Within PBEsol on HSE06 geometries, a pair made of a missing gallium atom and gallium-site scandium (v_Ga–Sc_Ga) in wurtzite gallium nitride (charge 0, spin 3/2, about Cs symmetry, nucleus: Ga with 4 N at 1.93 to 1.95 Å, 3.89 Å from the atom with the most spin) is found to have a C_Q(⁶⁹Ga) of 7.67 MHz and a ∫(ρ↑ − ρ↓) dV over the atom's Voronoi cell of 0.001 electrons.

A pair made of a missing oxygen atom and gallium-site beryllium (v_O–Be_Ga) in beta-gallium oxide (charge 0, spin 1/2, on the Ga site with 4 O at a mean 1.84 Å and the O site with 3 Ga at a mean 1.91 Å, about Cs symmetry, nucleus: Ga with 6 O at 1.93 to 2.12 Å, 3.08 Å from the atom with the most spin, mean of 2 alike) was studied in HSE06 (remark: this charge is never the stable one), where its C_Q(⁶⁹Ga) equals 11.7 MHz, its electric field gradient asymmetry parameter equals 0.22, its ∫(ρ↑ − ρ↓) dV over the atom's Voronoi cell equals 0.003 electrons, its s-orbital spin population in the atom's PAW sphere equals 0.002 electrons and its spin-up minus spin-down p occupation in the atom's PAW sphere equals 0.001 electrons.